Compound  Symmetry  Theory  Remark  Pugh ratio (K/G)  Longitudinal elastic wave velocity (v_l) [km/s]  Transverse speed of sound [km/s]  v_m [km/s]  Debye temperature [K]  κ_L,min [W/m·K]
cubic Ru2HfSc  #225  DFT (r2SCAN)  metallic, and in good metals electrons carry most of the heat  2.09  5.31  2.87  3.20  374  0.95
cubic AuPt4La  #216  DFT (r2SCAN)  metallic, and in good metals electrons carry most of the heat  2.68  3.98  1.99  2.23  251  0.63
tetragonal Ni4Y2As3P  #115  DFT (r2SCAN)  metallic, and in good metals electrons carry most of the heat  2.58  5.39  2.73  3.06  365  0.97
tetragonal InZn3Ca4  #139  DFT (r2SCAN)  metallic, and in good metals electrons carry most of the heat  1.59  4.20  2.46  2.73  276  0.59
inverse Heusler CoMn2Si  #216  DFT (r2SCAN)  metallic, and in good metals electrons carry most of the heat  1.43  6.66  4.00  4.43  589  1.6
rhombohedral Rh4Sc3Ca  #166  DFT (r2SCAN)  metallic, and in good metals electrons carry most of the heat  2.37  5.26  2.73  3.06  353  0.90
tetragonal Zn2TeS  #115  DFT (r2SCAN)  -  2.09  4.45  2.40  2.68  277  0.62
monoclinic In2Zr2Hf3  #12  DFT (r2SCAN)  metallic, and in good metals electrons carry most of the heat  1.96  4.16  2.29  2.55  271  0.62
triclinic Mn3Fe2SnP6O24  #1  r²SCAN+U  -  2.52  7.56  3.85  4.31  559  1.6
monoclinic Hf2Te3S  #12  r²SCAN+rVV10  -  1.64  2.44  1.42  1.57  150  0.30
orthorhombic Ir5Sc6  #71  DFT (r2SCAN)  metallic, and in good metals electrons carry most of the heat  2.28  4.76  2.50  2.80  319  0.80
monoclinic Rh3Ca4  #15  DFT (r2SCAN)  metallic, and in good metals electrons carry most of the heat  2.15  4.05  2.17  2.42  249  0.55